Computed values

Formula; Symmetry; Case; Functional; Remark; Result
MnPt2Al; P4/mmm; -; PBEsol; not the ground state; compression modulus 195 GPa
CeOBiS2; P4/nmm, #129; -; PBEsol; -; magnetic moment per atom 0.14 Bohr magnetons per atom
Hf7Nb12Mo2W7C21; P1; middle pair; rev-vdW-DF2; doubtful: it includes the strain energy of another functional's geometry; defect pairing energy (negative when pairing is favourable) 0.939 eV
ordered W0.25Mo0.75SSe; Imm2, #44; -; HSE06; -; "calculated largest energy gap near the Fermi level 1.474 eV; calculated energy separation between the highest filled and lowest empty states 1.474 eV"
YZr2Ni9; P4/mmm, #123; neutral Y vacancy, 48-atom host supercell; r2SCAN; -; "mean outward displacement of first-shell atoms from the defect site -0.180 Å; maximum atomic displacement in the host lattice 0.265 Å"
Zr6RhAl2; P-62m, #189; neutral Al vacancy, 27-atom host supercell; PBEsol; -; density of states N(E) averaged over approximately E_F ± 0.4 eV 1.084 states/eV per atom
AlGaSeSTe; Cc, #9; -; WC; -; "G_VRH 18.03 GPa; Hill-averaged Young's modulus 43.75 GPa; highest zone-center phonon frequency of the computed cell 411.2 cm^-1; median photon energy hν for optical transitions 4.966 eV; enthalpy of mixing ΔH_mix from the Cc end members Ga2SeSTe and Al2SeSTe 8.878 meV per atom; Voigt-Reuss-Hill Poisson ratio ν_VRH 0.213"
Cs2SrPb2Se4; C2/m, #12; (100) face, 8.3 Å thick film; HSE06; -; E_vac − E_VBM 4.77 eV
VW; Imma, #74; -; PBEsol; -; mean atomic volume 14.3 Å³ per atom
CaH2PbO2Br2; Cm, #8; (010) face, 9.7 Å thick film; PBEsol; doubtful: the cell isn't fully relaxed; electron affinity (EA) 2.73 eV
W3MoSe4Te4; P-6m2; neutral Se vacancy (next to 3 Mo), 48-atom cell; rVV10; -; calculated energy separation between the highest filled and lowest empty states 0.000 eV
U2PtC2; I4/mmm, #139; La-for-U substitution, 1-in-10 replacement; r2SCAN; -; "density of states N(E) averaged over approximately E_F ± 0.4 eV 0.960 states/eV per atom; spin polarization near E_F 60.30 %; total spin moment m_s of the cell 13.08 Bohr magnetons; maximum site-projected spin moment 1.592 Bohr magnetons"